First-principles data

Crystal  Space group  System  Method  Remark  Result  expt.
3C-SiC  F-43m  +2.4% uniaxial strain along [001]  RPBE  -  lowest optical phonon frequency at Γ (imaginary shown as negative) 754.8 cm-1  -
rock-salt SnSb  Fm-3m  -0.5% uniaxial strain along [001]  MACE-MPA-0 (machine-learned potential)  -  energy difference ΔE with respect to the unstrained lattice 0.275 meV/atom; uniaxial stress (tension positive) -0.607 GPa  -
WSeTe  P-6m2  -  HSE06@PBE  -  calculated minimum direct band gap 1.214 eV  -
rhombohedral KNbO3  R3m  -  mBJ  -  calculated minimum direct band gap 4.033 eV  -
anatase-type ZrO<sub>2</sub>  I4<sub>1</sub>/amd  -0.75% [001] uniaxial strain  PBEsol  -  energy difference ΔE with respect to the unstrained lattice 0.373 meV/atom; uniaxial stress (tension positive) -0.952 GPa  -
RuPC  Pmm2  -  PBE  -  electronic DOS in a window of about ±0.2 eV centered on the Fermi energy 0.453 states/eV per atom  -
Pb<sub>3</sub>Si<sub>2</sub>C<sub>3</sub>  P3m1  using the Ge<sub>3</sub>Si<sub>2</sub>C<sub>3</sub> cell parameters  rev-vdW-DF2  -  avg. NN distance r<sub>NN</sub> 1.946 Å; mean distance between the Pb site and its first-shell neighbors 2.313 Å  -
Zr3Si3N8  R3  -  PET-OMat-S (machine-learned potential)  -  modulus of rigidity (Hill average) 73.87 GPa; Young's modulus (Voigt–Reuss–Hill average) 190.1 GPa; elastic constant C<sub>11</sub> 214.4 GPa; elastic constant C<sub>12</sub> 87.46 GPa; elastic constant C<sub>13</sub> 105.9 GPa; elastic constant C<sub>33</sub> 353.6 GPa  -
CoGeH<sub>3</sub>  Cmcm  using the CoSnH<sub>3</sub> cell parameters  rev-vdW-DF2  -  electronic DOS in a window of about ±0.2 eV centered on the Fermi energy 0.493 states/eV per atom  -
zinc-blende AlP  -  -1.5% [110] uniaxial strain  HSEsol  -  calculated minimum direct band gap 4.071 eV  unstrained AlP (zincblende, F-43m): smallest direct gap = 3.62 eV (298 K)
alpha-Ti  -  +1% biaxial strain in (0001), no Poisson relaxation  MACE-MPA-0 (machine-learned potential)  without LO-TO splitting  highest optical phonon frequency at Γ 109 cm-1  -
HfZr<sub>2</sub>CN<sub>2</sub>  Imm2  shear strain of +5.4% between the [010] and [100] directions  PBEsol  -  avg. NN distance r<sub>NN</sub> 2.275 Å; minimum first-shell coordination distance d<sub>min</sub> of Hf 2.258 Å; maximum distance from Hf to its first-shell neighbors 2.284 Å  -